Calculated properties

Q: What does TASK give for interstitial C near the interface of SiO2 on 4H-SiC(11-20) (0.9 Å into the amorphous SiO2 from interface 1, bonded to 1 C + 2 Si at charge +2, bonded to 1 C + 2 Si at charge -2) (remark: one site in one model; includes a wider rearrangement of the stack; its depth differs with its charge; the same calculation in HSE06 missed its lab check)?
A: The effective electron correlation energy, U_eff, of the defect in charge state +1 is 0.35 eV.

Task: estimate the HISS result for N on O's site in amorphous InGaZnO4 of low density (5.53 g/cm³) (mean over sites) (remark: a learned potential made the glass; not checked against measurements, and a related check on crystals missed; a single hole may be bound too weakly).
Answer: correlation energy U 0.25 eV